MgCdZnS3 [#186] by r2SCAN meta-GGA -> atomic volume 23 Å³/atom
Ca2CuB [#160] by DFT (PBEsol) (remark: without LO-TO splitting) -> maximum zone-center phonon frequency (no LO-TO splitting) 351 1/cm
Sc3GaO [#221] by DFT (PBEsol) -> bulk resistivity at room temperature 26 μΩ cm
NaBiSeTe [#160] by PET-MAD-S 1.6 (machine-learned potential) -> compression modulus 32 GPa